DFT results

| formula | space group | case | theory | remark | result |
|---|---|---|---|---|---|
| HCOOH(a) → COOH(a) + H(a) on Ir(111) precovered with 1.9 hexafluoroacetylacetonato ligands/nm² | - | 1.61 nm² cell, hfac: hexafluoroacetylacetonate | RPBE//rev-vdW-DF2 | - | Ea,rev (from separately adsorbed products) 0.87 eV |
| monoclinic ZrO2 | P21/c | Si on Zr's site next to Si on Zr's site, in its lowest form at each charge | DD-r²SCAN | the supercell may bias an open shell's anisotropy; not checked against measurements | sensitivity of the defect formation energy to biaxial tensile strain in the (001) plane, charge state +1, electron chemical potential at the VBM 356 meV/%; strain derivative of the defect formation energy under uniaxial tension along [100], charge state +1, Fermi level at the VBM 137 meV/% |
| hydroxylated m-HfO2(-111) slab with 2.3 singly coordinated and 2.3 bridge-bonded OH groups per nm² of surface | - | N atom (in C4H12N2Sn; bonded to 2 C and Sn, and to Hf of the surface) of the adsorbed product of the step O-H* + O-Sn(NMe2)3* → (O)2Sn(NMe2)2* + HNMe2 (earlier: Sn(NMe2)4 binds at O-H and loses NMe2 as HNMe2), coverage 0.76 per nm² | PBEsol ΔSCF on r²SCAN+rVV10 geometries | not checked against measurements; the product may have lower forms | ΔBE(N 1s) relative to N bound to 2 C and Sn in TDMASn vapor 0.22 eV |
| h-boron nitride | P63/mmc | defect pair of C substituting for B and Al substituting for B, at the measured lattice, charge -1 | DFT (r2SCAN) | such values missed their lab check, which had only other elements | boron 1s initial-state core-level shift (CLS) in binding energy with respect to the pristine crystal, for the one atom with the lower value among 2 inequivalent types 2.2 Å from the center of the defect -0.55 eV; initial-state chemical shift of the boron 1s binding energy, referenced to the perfect lattice, for the atom with the higher value of 2 distinct kinds lying 2.2 Å from the centre of the defect -0.25 eV; ΔEB(B 1s) w.r.t. perfect bulk (initial-state approx., 1 atom, 2.7 Å from defect center) -2.24 eV; ΔEB(B 1s) w.r.t. perfect bulk (initial-state approx., 1 atom, 3.0 Å from defect center) -1.04 eV; ΔEB(B 1s) w.r.t. perfect bulk (initial-state approx., 1 atom, 3.1 Å from defect center) -1.06 eV; ΔEB(B 1s) w.r.t. perfect bulk (initial-state approx., 1 atom, 3.4 Å from defect center) -1.15 eV |
| SiCl2 adsorbed on Si-terminated HfSi(210) (axes b < c < a) | - | - | detailed balance with unit sticking on optB88-vdW//rev-vdW-DF2 | the same calculation in rev-vdW-DF2 missed its lab check on binding energies | desorption rate constant at 200 °C, log10(k/s⁻¹) -10.1; desorption rate constant at 300 °C, log10(k/s⁻¹) -5.4; desorption rate constant at 400 °C, log10(k/s⁻¹) -2.2 |
| amorphous oxide of In and Ga in the atomic ratio 1:2 | - | Ga atom (bonded to 4 O and 1 H; to 4 O without the defect; 1.97 Å from the defect) at an O vacancy holding two H (charge +2; as one H on metal and a hydroxyl; the missing O was bonded to 3 Ga; nearest metals Ga at 2.0 Å, Ga at 2.1 Å, Ga at 2.3 Å, Ga at 2.8 Å and Ga at 3.1 Å) | LAK on r²SCAN geometries | such values missed their lab check; a learned potential made the glass | ⁷¹Ga C_Q 23.3 MHz |
| Ge(111) with one H on every top Ge atom after H→F exchange of 4.8 per nm² | - | removal of one surface atom as GeF2(g), 1.25 nm² cell | RPBE//r²SCAN+rVV10 | not checked against measurements; an upper bound | lowest-energy removal cost among the sites examined, any ligands taken off the surface 1.79 eV |
| amorphous SiOCN with 11 at.% H (Si40O40N18C10H14 model) | - | reaction Si-C + H2S → Si-SH + H-C of one molecule with one Si-C bond, at one 1.86 Å bond picked as typical, with the attacked Si bonded to 2 O, 1 N and 1 C, and the leaving C to 2 H and 2 Si at angles of 109°, 110° and 112° to the bond | transition-state theory on r²SCAN+rVV10 | not checked against measurements; the glass is a bond-switching model; no tunnelling or back reaction | log10 of the pre-exponential factor in s⁻¹ at 25 °C, including the zero-point contribution 11.7; log₁₀ k (k in s⁻¹, from the reactant complex, 400 °C) -12.4; lg r at 400 °C (reaction frequency r per bond in s⁻¹, gas uptake equilibrated at 1 bar) -14.7; log10 of the pre-exponential factor in s⁻¹ at 400 °C, including the zero-point contribution 11.5; log₁₀ k (k in s⁻¹, from the reactant complex, 900 °C) -2.3; lg r at 900 °C (reaction frequency r per bond in s⁻¹, gas uptake equilibrated at 1 bar) -6.1 |
| adsorbate-free Pt(111) | - | surface Pt atom (bonded to 3 Pt, and to 2 C and Al of the adsorbate; 1.8 Å above the adsorbate-free surface's top heavy atom) beside the adsorbed product of the step AlMe2* → AlMe* + Me* (earlier: AlMe3 monomer dissociates at its bond to Me), coverage 0.94 per nm² | RPBE ΔSCF on r²SCAN+rVV10 geometries | its lab check passed, but had no case like this; one Me had left the Al atom beforehand, which the equation doesn't show; the program warned about the relaxation's electronic state; the product may have lower forms | EB(Pt 4f7/2) (EF = 0, calibrated to one experimental line) 71.49 eV; Pt 4f7/2 BE shift from the substrate signal 0.43 eV |
| a-InGaZnO (In:Ga:Zn = 1:2:1) | - | In atom (neighbours O at 2.14, 2.15, 2.19 and 2.25 Å; H at 1.76 Å; nearest metal Ga at 3.22 Å; 1.76 Å from the defect) at an O vacancy holding one H (charge -1; as H on metal; the missing O was bonded to 1 In, 1 Ga and 1 Zn; nearest metals Zn at 1.7 Å, Ga at 1.9 Å, In at 2.6 Å, Ga at 3.0 Å and Ga at 3.4 Å) | LAK on r²SCAN geometries | such values missed their lab check, which had only other elements; a learned potential made the glass; it may ionize in a larger cell; metals trap two of the electrons, and in HSE06 such forms are almost never as stable as charge +1 | ¹¹⁵In quadrupolar coupling constant C_Q -328 MHz; quadrupole asymmetry parameter η 0.48 |
| SnS-type Si2SSe monolayer, SiS side up and SiSe side down | - | uniform polarization reversal at fixed lattice | DFT (r2SCAN) | not checked against measurements; the gap closes away from the polar form, so it's sensitive to the k-mesh | polarisation switching barrier 961.85 meV per 4-atom cell |
| palladium at the coincidence-lattice interface of rhodium (111) with the (0001) face of β-phase Si3N4 | - | substituting for Rh 0.8 Å from the interface plane, one solute atom per 1.56 nm², matched at 25:3 surface cells, rotated by 30°, Si3N4 strained by 2% and 2% | DFT (r2SCAN) | not checked against measurements; an idealized interface, with no sites tried inside the Si3N4 | solute binding energy relative to a substitutional site in bulk Rh, negative if bound -0.22 eV |
| gaseous Pt(CO)3(NMe3)⁺ | - | doublet, cation of: tricarbonyl(trimethylamine)platinum | ωB97X-D3(BJ) | - | highest Hirshfeld spin density on any one CO ligand 0.14; Hirshfeld spin population on the trimethylamine ligand 0.12 |
| monoclinic P21/c HfO2 co-doped with Al (6.25%) and Ta (6.25%) on the cation sublattice | - | clamped to the polar phase's (001) plane at 0% biaxial strain, in its own lowest orientation, one quasi-random Hf28Al2Ta2O64 cell | DFT (LDA) | not checked against measurements | relative energy with respect to the ferroelectric Pca2_1 film -38.9 meV per formula unit |
| bare AlN (10-10) surface | - | reaction PH3(g) → PH2* + H* (dissociative adsorption; PH2 goes to the Al atom and H to the N atom) at two top atoms that face each other across a trough (bare Al and bare N), 1.23 nm² cell | transition-state theory on RPBE//r²SCAN+rVV10 | r2SCAN+rVV10 missed its lab check on barriers | log10 k for the surface reaction of the adsorbed reactant (k in s⁻¹, 1100 °C) 12.3; log10 k for the surface reaction of the adsorbed reactant (k in s⁻¹, 1350 °C) 12.5; log10 k for the surface reaction of the adsorbed reactant (k in s⁻¹, 1600 °C) 12.6 |
| luzonite-type Ga3AlAs4 | - | Zn in an interstitial position, an ordered alloy | DFT (r2SCAN) | the guest may have taken a host atom's site | zinc Bader net charge at a total defect charge of 0 0.53 e |